CsCuBr2I [I4/mmm] | GAM (remark: doubtful: the cell is unstable against strain in DFT) | elastic constant C11: 19.35 GPa | elastic constant C12: 8.44 GPa | elastic constant C13: 4.61 GPa | elastic constant C33: 21.62 GPa | elastic constant C44: -1.02 GPa
C3GeSi3 [R3m] | SevenNet-0 (machine-learned potential) | elastic constant C11: 187.2 GPa | elastic constant C12: 100.0 GPa | elastic constant C13: 89.08 GPa | elastic constant C33: 187.3 GPa | elastic constant C44: -55.21 GPa
CaAg2SnSe4 [I-42m] | PET-OMAD-S (machine-learned potential) | elastic constant C11: 51.91 GPa | elastic constant C12: 56.93 GPa | elastic constant C13: 40.29 GPa | elastic constant C33: 35.56 GPa | elastic constant C44: 10.74 GPa
Al4Co5 [I4/mmm] | PBEsol (remark: doubtful: the cell is unstable against strain in DFT) | elastic constant C11: -32.06 GPa | elastic constant C12: 373.4 GPa | elastic constant C13: 143.1 GPa | elastic constant C33: 233.4 GPa | elastic constant C44: 142.4 GPa